Calculated properties

Crystal	Symmetry	Functional	Separation of the n-type and p-type Fermi-level pinning energies [eV]
hexagonal diamond silicon	-	derived from HSE06, and from the study of doping limits (r²SCAN, against HSE06's band edges)	3.65
NaLi3TiTeSe3	P212121	derived from HSE06, and from the study of doping limits (r²SCAN+rVV10, against HSE06's band edges)	1.01
trigonal CaSrRbNF₂	P3m1, #156	derived from HSE06, and from the study of doping limits (r²SCAN, against HSE06's band edges)	0.18
ZnAu2O4	Fddd	derived from HSE06, and from the study of doping limits (r²SCAN, against HSE06's band edges)	1.15
monoclinic Ga₃Mg₂Ag₂NaS₈	P2, #3	derived from HSE06, and from the study of doping limits (r²SCAN, against HSE06's band edges)	0.48
triclinic AlGaZnTeSe₃	P1, #1	derived from HSE06, and from the study of doping limits (r²SCAN+rVV10, against HSE06's band edges)	0.97
tetragonal AgLa₁₅O₂₄	I4/m, #87	derived from HSE06, and from the study of doping limits (r²SCAN, against HSE06's band edges)	1.47
orthorhombic Zn₂PN₃	Cmc2₁, #36	derived from HSE06, and from the study of doping limits (r²SCAN, against HSE06's band edges)	2.97